Simulation summary

- MnAu2 (I4/mmm, tetragonal): PBEsol (remark: doubtful: it relaxed to a cell whose proportions differ from the given one's by over 8%) magnetic moment 1.31 μB/atom [observed: saturation moment per atom = 1.16 μB (tetragonal, in a saturating field, field-induced ferromagnetic state, extrapolated to infinite field and 0 K, magnetization)]